Calculated properties

Compound & Space group & Functional & Formation energy per atom [eV/atom] \\
\hline
B2 Mn3 O6 & Pnnm & HSE06 & -2.2 \\
Lu$_2$TaAlC$_2$ (lutetium tantalum aluminum carbide) & P6$_3$/mmc & r2SCAN & -0.6 \\